Calculations on the band of the Si-Cl stretch of Cl bonded to Si (mixed with the motion of the slab's own bonds; one mode per cell) at the reacting site after the step MoO2Cl2 → MoO2Cl* + Cl* on clean Si(100)-p(2×2) with buckled dimers (cell area 1.2 nm²) with r2SCAN+rVV10 (remark: the product may have lower forms) yield a mean length of the bonds involved in the stretch of 2.071 Å and an interatomic force constant along the bond axis, from the Cartesian Hessian of 13.9 eV/Å². Calculations on H₂Se → SeH + H (gas phase) with ωB97M-V//ωB97X-D3(BJ) (remark: not checked against measurements) yield a BDE at 0 K of 3.26 eV. Calculations on an O atom (neighbours Ga at 1.81 Å (which has 4 O), In at 2.12 Å (6 O), In at 2.15 Å (6 O); 1.58 Å from the defect) at an O vacancy (charge +2; the missing O was bonded to 3 In and 1 Ga; nearest metals In at 2.0 Å, Ga at 2.2 Å, In at 2.4 Å, In at 2.8 Å and Zn at 3.5 Å) in amorphous InGaZnO4 of low density (4.75 g/cm³) with r2SCAN (remark: such values missed their lab check; a learned potential made the glass) yield a ¹⁷O quadrupole coupling C_Q (eQV_zz/h) of 5.23 MHz and an asymmetry ηQ of the quadrupole coupling tensor of 0.30. With rev-vdW-DF2, we obtain for Bi on Ga's site in free-standing monolayer GaS (remark: a lower bound, as the guest's own compounds aren't counted; not checked against measurements) an E^f[D^0] at the Ga-rich limit, with solid Bi as the Bi reservoir of 2.30 eV and an E^f[D^0] at the S-rich limit, with solid Bi as the Bi reservoir of 1.02 eV.